DFT results

Task: estimate the r²SCAN+D3(BJ) result for a Te-for-Se substitution in ordered CdS0.5Se0.5 in P-4m2 (1 in 8).
Answer: substitution energy 0.57 eV

Q: What does HSE06+D3(BJ) give for a Se-for-S substitution in TeS2 in C2 (1 in 16) (remark: doubtful: it includes the strain energy of another functional's geometry)?
A: The substitution energy is 0.11 eV.